{"formula": "low-density amorphous structure of InGaZnO4 at 4.75 grams per cubic centimetre", "case": "Zn atom (neighbours O at 1.89, 2.04, 2.04 and 2.14 Å; nearest metal Ga at 2.70 Å), sample 8, generated by quenching, no defect introduced", "xc": "r²SCAN", "remark": "not checked against measurements; a learned potential made the glass", "initial-state zinc 1s core-electron binding energy minus its mean value in the film without defects [eV]": 0.50}
{"formula": "missing O atom with 2 H atoms added, near the boundary of amorphous Al2O3 on amorphous SiO2", "case": "within non-crystalline Al2O3, 0.6 Å from interface no. 1", "xc": "HISS", "remark": "one site in one model; a lower structure may be missing; the passivant doesn't stay bonded at the defect; includes a wider rearrangement of the stack; an unsure charge correction; its depth differs with its charge; not checked against measurements", "passivation energy gain relative to 2 free H atoms (positive = bound), for the Fermi level at E_V in a-Al2O3 [eV]": 10.60}
{"formula": "hydroxylated monoclinic ZrO2(-111), with 4.5 bridging OH per nm²", "case": "reaction C2H3O2* + H2 → AcOH + H* at a full inhibitor layer of acetic acid (bound by AcOH + OH* → C2H3O2* + H2O; 4.5 per nm²), 1.33 nm² cell, gas at 10 Pa", "xc": "transition-state theory on optB88-vdW//r²SCAN+rVV10", "remark": "r2SCAN+rVV10 missed its lab check on layers' densities and losses; an unconfirmed saddle; with estimated vibrations", "activation energy of the reaction from the adsorbed state, from the local Arrhenius slope at 250 °C [eV]": 1.15, "log10 of the rate constant from the adsorbed state in s⁻¹ at 250 °C": 1.8, "log10 of the reactive sticking coefficient at 250 °C": -20.4}
{"formula": "rutile SnO2", "sg": "P42/mnm", "case": "Al on Sn's site next to a vacancy of O, charge +2, spin 1/2, about Cs symmetry, nucleus: Sn with 6 O at 2.02 to 2.24 Å, 2.24 Å from the atom with the most spin", "xc": "PBEsol on HSE06 geometries", "spin-up minus spin-down electron count in the atom's Voronoi cell [electrons]": -0.006}
{"formula": "gaseous RuF3Cl⁻", "case": "anion of: chlorotrifluororuthenium", "xc": "ωB97M-V//ωB97X-D3(BJ)", "multiplicity of the most stable spin state": 4}
{"formula": "single Na atom on freestanding 1H-WS2 monolayer with an S divacancy formed by removing the top and bottom S atoms of one column", "xc": "rev-vdW-DF2 on r²SCAN+rVV10 geometries", "remark": "not checked against measurements", "energy barrier for passing through the monolayer from the landing site [eV]": 7.37}
{"formula": "decomposition of adsorbed NH2NH to adsorbed NH2 and adsorbed NH on the Ru(10-11) surface", "xc": "rev-vdW-DF2", "length of the breaking N-N bond at the TS [Å]": 1.94, "transition-state imaginary-mode wavenumber with immobile slab atoms, sign dropped [1/cm]": 460, "transition-state net Bader charge of the adsorbate [e]": -0.54, "zero-point energy correction to the forward activation energy [eV]": -0.12}
{"formula": "an adlayer of atomic Si on Ru/Si-terminated CsCl-type RuSi(110)", "case": "0.97 nm² cell", "xc": "rev-vdW-DF2", "work function at an adsorbate density of 14.4 nm⁻² [eV]": 4.31, "average net Bader charge on each adsorbate at 14.4 nm^-2 [e]": 0.09}
{"formula": "aqueous-phase hydrolysis of the Si-Sn linkage by water in the SiF3-SnH3 cluster representing SiGeSn", "case": "associative route in pure H₂O, 3 explicit waters in addition to the reactants", "xc": "ωB97M-V/C-PCM//B3LYP-D4", "remark": "this method missed its lab check", "G(TS4) − G(separated reactants) for H transfer at 25 °C [kJ/mol]": 36.1, "free energy of the product complex with respect to the isolated reactants at 25 °C [kJ/mol]": -59.7}
{"formula": "O in place of one Co atom 3.8 Å below the Co/Si-terminated CoSi2(110) surface", "case": "O relaxes off the site", "xc": "rev-vdW-DF2", "remark": "this method missed its lab check on pure metals", "substitution energy with O referenced to gas-phase H2O minus H2 and Co to ferromagnetic bulk Co [eV]": 1.79}
{"formula": "clean Cu(111)", "case": "Cl atom (bonded to 3 Cu of the surface; one of 2 alike) of reacted SO2Cl2 (split into O2S (on Cu) and 2 × Cl (on Cu)), adsorbed at an areal density of 1.14/nm²", "xc": "r²SCAN+rVV10", "remark": "other products may be lower", "shortest Cl(adsorbate)–Cu(surface) bond length [Å]": 2.36, "Cl-Cu bond length to surface (max) [Å]": 2.39, "height above the topmost non-hydrogen atom of the adsorbate-free surface [Å]": 1.9}
{"formula": "clean GaN(10-10) surface under +3.0% in-plane strain", "case": "neutral O atom on N's site, 1.40 nm² supercell", "xc": "r²SCAN+rVV10", "average O-host bond distance d_avg (surface atomic layer) [Å]": 1.93, "⟨d(O–host)⟩ for O in atomic layer 2 [Å]": 2.07, "mean distance from O in the third atomic layer to its bonded host neighbours [Å]": 2.08, "mean O-host bond distance (O in the 6th atomic layer) [Å]": 2.06}
{"formula": "Al3Sc", "sg": "Pm-3m", "case": "Fe on Al's site at the superlattice intrinsic stacking fault on (111), with a shift of 1/3[-1-12]", "xc": "RPBE on r²SCAN geometries", "remark": "not checked against measurements", "E_seg at the site nearest the fault plane, negative for binding [eV]": -0.168}
{"formula": "gaseous MoSF", "case": "name: fluorosulfidomolybdenum", "xc": "B2GP-PLYP-D3(BJ)//ωB97X-D3(BJ)", "remark": "not checked against measurements; a ground state's spin is unsure", "EA_ad [eV]": 1.61}
{"formula": "sapphire (alumina)", "case": "C at an interstitial site, chemical potentials referenced to the elemental phases", "xc": "HSE06", "remark": "a lower state may be missing; not checked against measurements", "defect formation energy E^f for a mid-gap Fermi level [eV]": 8.07, "lowest-formation-energy charge state at midgap [e]": 2, "defect formation energy of the +4 charge state for E_F at the valence band edge [eV]": -6.68, "defect formation energy of the +2 charge state for E_F at the valence band edge [eV]": -0.04, "defect formation energy of the 0 charge state for E_F at the valence band edge [eV]": 9.19, "defect formation energy of the -1 charge state for E_F at the valence band edge [eV]": 14.06}
{"formula": "F2 on θ-TaN(0001) with a full NH layer in place of the next N layer", "case": "coverage 1.12 per nm², reacted: split into 2 × F (on Ta), 1 F-F bond opened", "xc": "rev-vdW-DF2", "remark": "an idealized termination", "closest bonding distance of adsorbate F to surface Ta [Å]": 1.94}
{"formula": "decomposition of SiH2Cl2* to SiHCl2* + H* on the Co/Si termination of CoSi(100) in the presence of preadsorbed cobalt (20.5 atoms/nm²)", "case": "supercell area of 1.17 nm²", "xc": "rev-vdW-DF2", "remark": "this method missed its lab check on clean surfaces' barriers; the saddle is mainly another motion than the bond's breaking; it binds differently on the clean surface; further bonds break past the saddle", "difference in gas-referenced transition-state energy between the covered and clean surfaces (covered − clean) [eV]": 0.78}
{"formula": "the aqueous cleavage of the Si-N bond of Si(OH)3-NH2 (a cluster model of silicon nitride) by water (helped by NH3)", "case": "3 further explicit waters, etchant at 1 mol/L, associative path", "xc": "DLPNO-CCSD(T)/CBS//B3LYP-D4 plus ωB97M-V/SMD solvation", "remark": "this method missed its lab check; ωB97M-V's Si-N barriers are far below those from measured etch rates", "maximum Gibbs energy rise from the reactants or any minimum to a later transition state at 25 °C [kJ/mol]": 49.8, "log10 of the Eyring rate constant per bond (s⁻¹) at 25 °C and 1 M etchant": 4.1}
{"formula": "an isolated pair of neutral Co and Ru atoms", "case": "lowest electronic state found, head-on collision, by centre-of-mass energy", "xc": "scalar-relativistic r²SCAN", "remark": "not checked against measurements; r2SCAN's free Co atom has a configuration that isn't the lowest in CCSD(T)", "internuclear separation at closest approach for E = 1 eV [Å]": 1.637, "internuclear separation at closest approach for E = 3 eV [Å]": 1.563, "internuclear separation at closest approach for E = 10 eV [Å]": 1.413, "internuclear separation at closest approach for E = 30 eV [Å]": 1.231, "internuclear separation at closest approach for E = 100 eV [Å]": 1.009, "internuclear separation at closest approach for E = 300 eV [Å]": 0.802}
{"formula": "the gas-phase ligand exchange Ru(CH3)Cp(CO)2 + AlH3 → RuH(CH3)(CO)2 + AlH2Cp", "xc": "PBE0-D3(BJ)//ωB97X-D3(BJ)", "remark": "not checked against measurements", "singlet TS enthalpy at 298 K with respect to the isolated reactants (step 1 of 2) [kJ/mol]": 38.8}
{"formula": "H-terminated Ge(110) (apart from the reaction site)", "case": "band of the rock of AsH2 bonded to Ge (mixed with the wag of AsH2 bonded to Ge; one mode per cell) at the reacting site after the step AsH3(g) → AsH2* + H* (at two bonded surface atoms (bare Ge and bare Ge)), 1.4 nm² surface cell", "xc": "rev-vdW-DF2", "remark": "not checked against measurements; the product may have lower forms", "per-cell infrared absorption intensity for light polarized normal to the surface [km/mol]": 0.1}
{"formula": "the gas-phase reaction Ti(OiPr)4 + SiH4 → TiH(OiPr)3 + SiH3(OiPr)", "xc": "ωB97M(2)//PBE0-D3(BJ)", "remark": "not checked against measurements; the saddle lies below the separated products; a lower saddle may have been missed", "single-step enthalpy of the transition state relative to separated reactants at 298 K [kJ/mol]": 52.7}
{"formula": "gas-phase electron-impact dissociative ionization ZrF4(CO) + e⁻ → F⁺ + ZrF3(CO) + 2e⁻", "xc": "PBE0-D3(BJ)//ωB97X-D3(BJ)", "remark": "not checked against measurements", "thermochemical threshold at 0 K [eV]": 23.55}
{"formula": "amorphous SiO2 containing one OH for every six silicon atoms (simulated as Si36O75H6)", "case": "reaction Si-O + NH3 → Si-NH2 + H-O of one molecule with one Si-O bond, attack at the Si of one SiO4 unit, 1.61 Å bond taken as typical, leaving O shared by 2 Si with a bridging angle of 134°", "xc": "transition-state theory on r²SCAN+rVV10", "remark": "not checked against measurements; the glass is a bond-switching model; rough, as the saddle's unstable mode wasn't resolved; no tunnelling or back reaction", "common logarithm of the preexponential factor A in s⁻¹ (T = 25 °C, zero-point contribution included)": 11.0, "base-10 logarithm of the unimolecular rate constant in s⁻¹ for reaction of the pre-reactive complex at 400 °C": -5.7, "base-10 logarithm of the per-bond reaction rate in s⁻¹ under equilibrium with the gas phase (p = 1 bar, T = 400 °C)": -9.8, "common logarithm of the preexponential factor A in s⁻¹ (T = 400 °C, zero-point contribution included)": 10.9, "base-10 logarithm of the unimolecular rate constant in s⁻¹ for reaction of the pre-reactive complex at 900 °C": 1.3, "base-10 logarithm of the per-bond reaction rate in s⁻¹ under equilibrium with the gas phase (p = 1 bar, T = 900 °C)": -3.6}